{"formula": "ZnO", "case": "complex of a silver-on-zinc substitution and a zinc monovacancy (AgZn–VZn), charge 0, spin 1/2, about Cs symmetry, nucleus: Zn with 4 O at 1.94 to 2.01 Å, 2.01 Å from the atom with the most spin", "xc": "HSE06 hybrid DFT", "remark": "the isotropic part lacks core polarization", "smallest-magnitude principal value of the ⁶⁷Zn hyperfine tensor [MHz]": -15.6, "principal component of A(⁶⁷Zn) with the second-largest absolute value [MHz]": -16.3, "⁶⁷Zn A-tensor principal value (largest by magnitude) [MHz]": -20.5}
{"formula": "InGaZnO4", "sg": "P2/m", "case": "complex of a nitrogen-on-oxygen substitution and a nitrogen-on-oxygen substitution (NO–NO), Ga and Zn ordered in rows, charge -1, spin 1/2, on the O site with 2 Ga and 2 Zn at a mean 2.03 Å and the O site with 2 Ga and 2 Zn at a mean 2.03 Å, about C1 symmetry, nucleus: Zn with 1 N at 1.98 Å and 3 O at 1.98 to 2.01 Å, 1.98 Å from the atom with the most spin", "xc": "HSE06 hybrid DFT", "remark": "the isotropic part lacks core polarization", "smallest-magnitude principal value of the ⁶⁷Zn hyperfine tensor [MHz]": -21.7, "principal component of A(⁶⁷Zn) with the second-largest absolute value [MHz]": -23.2, "⁶⁷Zn A-tensor principal value (largest by magnitude) [MHz]": -26.6}